HSE06 hybrid DFT run on GeHgTe4Tl2 (I-42m), (100) surface plane, d_slab = 12.5 Å finished: electron affinity (EA) = 4.4 eV
DFT (PBEsol) run on V6CrOs5 (Immm) finished: DOS near EF (about ±0.4 eV) = 1.017 states/eV per atom, Voigt–Reuss–Hill shear modulus = 138.7 GPa, VRH Young's modulus = 361.2 GPa, highest phonon frequency at q = 0 for the cell used in the calculation = 310.2 cm⁻¹, isotropic Poisson ratio (VRH) = 0.303, longitudinal acoustic velocity (polycrystalline average) = 5.954 km s⁻¹
MACE-MPA-0 (machine-learned potential) run on Cd6S9Se2TeZn6 (P31m) finished: Voigt–Reuss–Hill shear modulus = 19.86 GPa, VRH Young's modulus = 52.96 GPa, highest phonon frequency at q = 0 for the cell used in the calculation = 302.2 cm⁻¹, Cd2Zn2S3Se–Cd2Zn2S3Te mixing energy (P3m1 endmembers as reference) = 0.697 meV/atom, isotropic Poisson ratio (VRH) = 0.333, longitudinal acoustic velocity (polycrystalline average) = 4.146 km s⁻¹
r2SCAN meta-GGA run on BaCaN4 (C2), neutral interstitial Ca, 24-atom supercell, referenced to the pure elements finished: formation energy = 2.4 eV
HISS run on AgHfZr4 (P4/mmm), (110) surface plane, d_slab = 8.8 Å finished: calculated electronic band gap = 0.0 eV
DFT (PBEsol) run on HfMgPt2Sr (I-4m2), Pd dopant on a Pt site, 1 of 10 replaced finished: DOS near EF (about ±0.4 eV) = 0.679 states/eV per atom
r2SCAN meta-GGA run on As2CaGa2O7 (R32) finished: heat of formation = -2.0 eV per atom
DFT (PBEsol) run on V6MnIn (Pm-3), neutral V-on-Mn antisite, 32-atom cell finished: DOS near EF (about ±0.4 eV) = 1.024 states/eV per atom